First-principles data

## otherwise H-covered Si(001)-2×1 at ε∥ = +3.0%, reaction Cl* + H* → HCl(g) (recombinative desorption) at the two atoms of one dimer (Si-Cl and Si-H), cell cross-section 2.51 nm² parallel to the surface
RPBE//r2SCAN+rVV10 results
remark: r2SCAN+rVV10 missed its lab check on barriers; no saddle was found
activation barrier: 2.51 eV

## slab model of the antipolar orthorhombic Pbca HfO₂ (211) surface (free-standing, 5 cation layers), indices in the a, b, c = 10.0, 5.2, 5.0 Å setting, adsorbate-free
r2SCAN+rVV10 results
remark: not checked against measurements
interlayer separation Δz between cation planes 1 and 2 (plane 1 at the surface, two-face average): 2.941 Å
interlayer separation Δz between cation planes 2 and 3 (plane 1 at the surface, two-face average): 2.936 Å

## silicon carbide (SiC) [F4̄3m, cubic], Li interstitial at the (111) intrinsic stacking fault, charge state +1
r2SCAN (VASP) results
remark: not checked against measurements; uncertain by about 0.01 eV from the potential step across the fault
minimum segregation energy over sites in the planar fault, for the side of the polar fault on which the defect has the lower energy, negative if bound to the fault: 0.241 eV
minimum segregation energy over sites near the planar fault, for the side of the polar fault on which the defect has the lower energy, negative if bound to the fault: 0.002 eV

## α-cristobalite SiO₂(101) with 4.9 Q3 silanols (single Si-OH) per nm², reaction O-SiMe3* + OH → O-SiMe2(OH)* + Me (ligand's substitution by a radical; following O-H* + SiMe3(NMe2) → O-SiMe3* + HNMe2; the grafted Si is bonded to one O of the surface), cell cross-section 1.63 nm² parallel to the surface
ωB97M-V//r2SCAN+rVV10 with a CCSD(T) cluster correction results
remark: not checked against measurements
precursor-state adsorption energy before reaction (negative = bound): -0.22 eV

## amorphous In-Ga-Zn-O (In:Ga:Zn = 1:1:4), Zn atom (bonded to 4 O at 1.92 to 2.08 Å), quenched sample no. 2, free of defects
LAK on r2SCAN geometries results
remark: such values missed their lab check; a learned potential made the glass
C_Q(⁶⁷Zn): 30.1 MHz

## uncovered (110) face of molybdenum, Cl atom (bonded to 3 Mo of the surface; one of 2 alike) of reacted AlCl3 (split into AlCl (on Mo) and 2 × Cl (on Mo)), coverage = 0.89/nm2
PBEsol ΔSCF on r2SCAN+rVV10 geometries results
remark: not checked against measurements; other products may be lower
ΔBE(Cl 2p3/2) vs. Cl bonded to Al in AlCl₃(g) (adsorbate-free surface work function Φ added): -2.20 eV

## Hf(NEt2)4 adsorbed on Ru(0001), with a quarter layer of O in hcp hollows (2×2), molecular adsorbate, areal density 0.57 nm⁻²
r2SCAN+rVV10 results
net atoms-in-molecules (Bader) charge on the adsorbate: 0.58 e
adsorption-induced work function change: -1.15 eV

## Mg/Si co-substituted wurtzite AlN with cation-site fractions of 8.33% Mg and 8.33% Si, (0001) layer biaxially strained by 0%, one quasi-random Al₄₀Mg₄Si₄N₄₈ structure, one polar domain
DFT-LDA results
remark: not checked against measurements
elastic modulus C11: 380 GPa
elastic modulus C12: 140 GPa
elastic modulus C13: 111 GPa
elastic modulus C33: 349 GPa
elastic modulus C44: 111 GPa

## 3R-molybdenum disulfide [R3m, rhombohedral], interstitial oxygen (Oᵢ)
HSE results
remark: a further charge may be stable; a lower state may be missing; this method missed its lab check
single stable charge state of the dopant: 0.00 e

## Ge(001)-(2×1) with all other surface sites capped by H, reaction SiH3* + H* → SiH2* + H2(g) (elimination from an adsorbed fragment; the group's H leaves with the other site's H) at the two atoms of one dimer (Ge-SiH3 and Ge-H), cell cross-section 2.56 nm² parallel to the surface
r2SCAN+rVV10 results
remark: not checked against measurements; the path's product lies well above the lowest
reaction energy ΔE before by-product desorption, products adsorbed: 2.28 eV

## WSi₂(112) surface reaction cyclo[CH₂CH₂CH₂CH₂CH₂CH₂]* → cyclo[CH₂CH₂CH₂CH₂CH₂CH]* + H* (tetragonal crystal structure, silicon termination)
r2SCAN+rVV10//rev-vdW-DF2 results
remark: not checked against measurements
reaction energy with each species adsorbed separately: -1.01 eV

## gallium arsenide (GaAs) [F4̄3m, cubic], aluminum at a substitutional gallium site at the extrinsic stacking fault on the (111) plane, charge state 0
PBEsol on rescaled r2SCAN geometries (VASP) results
remark: not checked against measurements
segregation energy at the site closest to the fault plane (negative = bound): -0.013 eV